Calculations on the gas-phase dissociation GeMeI2 → GeI2 + CH3 with B2GP-PLYP-D3(BJ)//ωB97X-D3(BJ) (remark: not checked against measurements) yield a BDE at 0 K of 1.39 eV.
Calculations on bond scission in a free FeH(CO) molecule to form FeH and CO with ωB97M-V//ωB97X-D3(BJ) (remark: not checked against measurements; unsure, as CCSD(T) disagrees) yield a BDE at 0 K of 1.12 eV.